Task: estimate the r²SCAN result for La4Si3 in I-43d.
Answer: modulus of elasticity in shear 31 GPa and Young's modulus 77 GPa

Q: What does r2SCAN+rVV10 give for CsIn2KSb8 in C2?
A: The modulus of elasticity in shear is 11 GPa and the Young's modulus is 26 GPa.